DFT results

According to r2SCAN+rVV10 with HSE06 band edges, tetragonal CuAlSe2(110)/cubic AlAs(110) (remark: this method missed its lab check) has a band offset CBM(CuAlSe2) − CBM(AlAs) of 0.11 eV.

At the r2SCAN+rVV10 with HSE06 band edges level, a rhombohedral PdCoO2(0001) contact on rhombohedral YOF(0001) (remark: this method failed a lab check: a barrier's change between two metals on one substrate) shows an electron Schottky barrier of 2.81 eV and a hole Schottky barrier of 3.85 eV.

At the r2SCAN+rVV10 level, the cubic Ir(111)/trirutile Bi2MgO6(101) interface (remark: this method failed a lab check: work of separation) shows a work of separation W_sep of 3.12 J m⁻².

At the HSE06+SOC level, the ZnSe/Al0.6875Ga0.3125P0.625Sb0.375 heterojunction on a (110) Ge substrate (remark: this method failed a lab check: barrier for electrons) shows a band offset CBM(Al0.6875Ga0.3125P0.625Sb0.375) − CBM(ZnSe) of 0.036 eV.